Simulation summary

Calculations on β1-NiZn (uniaxial [110] strain of +1%, laterally clamped) with PBE yield a mean distance to the nearest neighbour of 2.526 Å, a shortest distance from Zn to its first shell of neighbours of 2.526 Å and a longest distance from Zn to its first shell of neighbours of 2.729 Å.